Simulation summary

monoclinic zirconia, substitutional F impurity at the O site (FO), charge 0, spin 1/2, on the O site with 3 Zr at a mean 2.09 Å, about C1 symmetry, nucleus: Zr with 6 O at 2.09 to 2.29 Å and 1 F at 2.22 Å, with the most spin | DD-PBE0 on HSE06 geometries (remark: not checked against measurements) | CQ(⁹¹Zr) -23.9 MHz
HfZrO4 (HZO) in #7, C-vacancy pair (CO–VO), polar orthorhombic phase, Hf and Zr in alternate (001) planes, charge +3, spin 1/2, on the O site with 1 Hf and 2 Zr at a mean 2.11 Å and the O site with 2 Hf and 1 Zr at a mean 2.11 Å, about C1 symmetry, nucleus: Zr with 6 O at 2.04 to 2.28 Å and 1 C at 2.27 Å, 2.27 Å from the atom with the most spin | r²SCAN on HSE06 geometries | CQ(⁹¹Zr) -63.9 MHz | N↑ − N↓ in the atom's Voronoi cell 0.053 electrons